Formula; Space group; Case; Method; Orientation-averaged phonon thermal conductivity at 300 K from r²SCAN Boltzmann transport calculations [W/m-K]; Smallest principal value of the lattice thermal conductivity tensor at 300 K calculated with the r²SCAN functional [W/m-K]; Lattice thermal conductivity anisotropy κ_max/κ_min at 300 K (r2SCAN); Mean phonon Γ/ω (r2SCAN, 300 K) [%]; off-diagonal fraction κOD/κL at 300 K (BTE, r2SCAN) [%]
Ga4SnO8; C2/m; temperature: 300; Boltzmann equation in r2SCAN; 13.55; 8.47; 2.4; 1.4; 3.00